{"formula": "Y4RuPt3", "sg": "P4/mmm, #123", "xc": "PET-OMat-S (machine-learned potential)", "elastic stiffness coefficient c44 [GPa]": 37.80, "Hill-averaged Poisson ratio": 0.331, "vL (polycrystal) [km/s]": 3.989, "S-wave velocity of the polycrystalline material [km/s]": 2.006, "Debye temperature from elastic constants [K]": 242.9}
{"formula": "Ag2Al", "sg": "P2/m, #10", "xc": "r2SCAN", "DOS near EF (about ±0.4 eV) [states/eV per atom]": 0.226}
{"formula": "Hf2STe3", "sg": "Pm, #6", "case": "As-on-Te substitution (site 2 of 3), 1 in 12", "xc": "BEEF-vdW", "DOS near EF (about ±0.4 eV) [states/eV per atom]": 0.228}
{"formula": "InGaS2", "sg": "I4/mcm, #140", "case": "Si-on-Ga substitution, 1 in 8", "xc": "r2SCAN+D4", "energy of substitution [eV]": 0.7}
{"formula": "TiVPt3Si5", "sg": "P3m1, #156", "case": "Ag-on-Pt substitution (site 3 of 3), 1 in 9", "xc": "r2SCAN", "remark": "doubtful: two programs disagree under PBEsol", "total magnetic moment per cell [μB]": 5.581}
{"formula": "As7P5Te12", "sg": "Cm", "xc": "r2SCAN+D3(BJ)", "mixing energy relative to AsTe and PTe in the P-3m1 structure [meV per atom]": 2.719}
{"formula": "(111)-oriented MoZn3 surface", "sg": "Pm-3m, #221", "case": "4.4 Å film", "xc": "MS1", "remark": "doubtful: it includes the strain energy of another functional's geometry", "surface energy γ [J/m2]": 1.8}
{"formula": "La6SbBi3As2", "sg": "C2, #5", "xc": "vdW-DF2", "DOS near EF (about ±0.4 eV) [states/eV per atom]": 0.197}